Calculated properties

Q: What does MACE-MPA-0 (machine-learned potential) give for tetragonal Hg2PdZr (space group P4/mmm) (remark: doubtful: it relaxed to a cell whose proportions differ from the given one's by over 8%)?
A: The elastic constant C44 is 40.20 GPa, the excess enthalpy over a mechanical mixture of P4/mmm ZrHg and P4/mmm PdHg is 25.36 meV per atom and the ν (Hill average) is 0.385.

Task: estimate the HSE06 result for the point defect As(Si) in tetragonal AlCaPdSi2 (space group I-4m2) (1 in 18).
Answer: near-Fermi-level density of states (DOS, window half-width ≈ 0.4 eV) 0.175 states/eV per atom

Q: What does HSE06 give for a tetragonal Fe2MoPt3(101) slab (space group P4/mmm) (10.5 Å film)?
A: The calculated energy band gap is 0.0 eV.

Task: estimate the HISS result for the point defect Va(V)^{0} (site 1 of 2) in hexagonal VSe2 (vanadium diselenide) (space group P63/mmc) (36-atom cell).
Answer: cell spin magnetic moment 8.224 μ_B and largest on-site spin moment 1.772 μ_B

Q: What does MACE-MPA-0 (machine-learned potential) give for the (110) facet of monoclinic ScNbO4 (scandium niobate) (space group C2/m) (3.7 Å film)?
A: The surface energy is 0.6 J/m².

Task: estimate the r2SCAN result for monoclinic Al6As6BiGa2Sb (space group Cm).
Answer: ΔH_f -0.4 eV/atom

Task: estimate the r2SCAN result for rhombohedral RbSe2Sm (space group R-3m).
Answer: ΔH_f -1.9 eV/atom

Task: estimate the MACE-MPA-0 (machine-learned potential) result for tetragonal Mn2Os2Ta3V (space group I4mm).
Answer: V/N 15 Å³/atom

Task: estimate the LDA result for an orthorhombic GaNO2Zn2(100) slab (space group Cmc21) (9.6 Å film) (remark: doubtful: it includes the strain energy of another functional's geometry).
Answer: surface energy 1.0 J/m²

Q: What does HISS give for a neutral O interstitial in Hf2CrSi2 (space group P4/mbm) (30-atom cell)?
A: The near-Fermi-level density of states (DOS, window half-width ≈ 0.4 eV) is 0.381 states/eV per atom, the spin polarisation near the Fermi level is -31.64 %, the cell spin magnetic moment is 18.52 μ_B and the largest on-site spin moment is 3.520 μ_B.

Task: estimate the EAM (force field) result for tetragonal AlZr4 (space group I4/m).
Answer: B_0 86 GPa

Q: What does r2SCAN give for the point defect Co(Pd) (site 4 of 5) in tetragonal Pd12ScZr3 (space group P4/mmm) (1 in 24)?
A: The substitution energy E_sub is 1.6 eV.

Task: estimate the PBEsol+DMFT result for δ-Al3Ni2.
Answer: largest local d moment surviving at long times in the paramagnet 0.007 μ_B, maximum instantaneous local moment of a d shell 0.938 μ_B and QP mass enhancement 1.101

Task: estimate the r2SCAN+D3(BJ)-ATM result for a neutral Mg vacancy (site 1 of 3) in CaMg6VO8 (space group P4/mmm) (32-atom cell, from the pure elements) (remark: doubtful: the run may have ended in a false, metastable or unconverged electronic or spin state).
Answer: energy of formation 5.2 eV

Task: estimate the r2SCAN result for Sr3CaAg4 (space group P4/mmm).
Answer: near-Fermi-level density of states (DOS, window half-width ≈ 0.4 eV) 0.679 states/eV per atom

Q: What does r2SCAN give for hexagonal KICl2 (potassium dichloroiodate(I)) (space group P63/mmc)?
A: The electron band mass is 0.89 mₑ.